DFT results

According to r2SCAN+U, ErCrO3 (Pnma) has a rigidity modulus of 109 GPa, a Young's modulus (Y) of 279 GPa, a ν of 0.28, a ρ of 8.27 g/cm3, a bulk modulus under hydrostatic loading of 213 GPa and a universal anisotropy factor AU of 0.13. At the r2SCAN+rVV10 level, Cu1 Rh1 Sr2 (R3m, #160) shows a rigidity modulus of 12.2 GPa, a Young's modulus (Y) of 32.1 GPa, a ν of 0.32, a ρ of 4.64 g/cm3, a bulk modulus under hydrostatic loading of 26.2 GPa and a universal anisotropy factor AU of 4.4. At the r2SCAN meta-GGA level, La1 Ni1 P2 Rh1 (P4/nmm, #129) shows a rigidity modulus of 66.8 GPa, a Young's modulus (Y) of 174 GPa, a ν of 0.30, a ρ of 7.34 g/cm3, a bulk modulus under hydrostatic loading of 146 GPa and a universal anisotropy factor AU of 0.19. According to r2SCAN+rVV10, BaTaNbS6 (P3) has a rigidity modulus of 13.3 GPa, a Young's modulus (Y) of 35.2 GPa, a ν of 0.32, a ρ of 4.57 g/cm3, a bulk modulus under hydrostatic loading of 28.8 GPa and a universal anisotropy factor AU of 4.2. According to r2SCAN meta-GGA, Bi6 O12 Se1 (R-3, #148) has a rigidity modulus of 17.6 GPa, a Young's modulus (Y) of 48.9 GPa, a ν of 0.39, a ρ of 8.81 g/cm3, a bulk modulus under hydrostatic loading of 72.1 GPa and a universal anisotropy factor AU of 13. According to r2SCAN meta-GGA, AgZn2MnSe4 (I-42m) has a rigidity modulus of 15.4 GPa, a Young's modulus (Y) of 42.4 GPa, a ν of 0.38, a ρ of 5.30 g/cm3, a bulk modulus under hydrostatic loading of 58.3 GPa and a universal anisotropy factor AU of 1.2. According to r2SCAN+U, Ca1 Fe1 O12 P4 (C2/c, #15) has a rigidity modulus of 30.7 GPa, a Young's modulus (Y) of 77.3 GPa, a ν of 0.26, a ρ of 2.92 g/cm3, a bulk modulus under hydrostatic loading of 51.4 GPa and a universal anisotropy factor AU of 1.4. At the r2SCAN meta-GGA level, Ca1 F6 Ir1 (R-3, #148) shows a rigidity modulus of 12.4 GPa, a Young's modulus (Y) of 29.0 GPa, a ν of 0.17, a ρ of 4.81 g/cm3, a bulk modulus under hydrostatic loading of 11.8 GPa and a universal anisotropy factor AU of 7.5.